crystal  space group  theory  ΔH<sub>f</sub> [eV per atom]  experimental value
RbOH·H<sub>2</sub>O  Cm, no. 8  r2SCAN+D3  -1.3  RbOH(H2O) (phase not stated): formation enthalpy -177.8 kcal/mol, or -1.285 eV/atom (298 K)
AuGaSe<sub>2</sub>  Cc, no. 9  r2SCAN+rVV10  -0.4  -
PmAu<sub>4</sub>Zn<sub>2</sub>  I4/mmm, no. 139  GGA-PBEsol  -0.5  -
mu-Mo<sub>6</sub>Fe<sub>7</sub>  -  GGA-PBE  0.0  -
VBrOF<sub>6</sub>  P-1, no. 2  r2SCAN+D4  -2.0  -
Li<sub>2</sub>Ni<sub>3</sub>F<sub>12</sub>  P-1, no. 2  r²SCAN  -2.2  -
Ba<sub>3</sub>Sc<sub>2</sub>O<sub>5</sub>Cl<sub>2</sub>  I4/mmm, no. 139  optB86b-vdW  -3.3  -
Lu<sub>2</sub>Cd  P6<sub>3</sub>/mmc, no. 194  r²SCAN  -0.2  -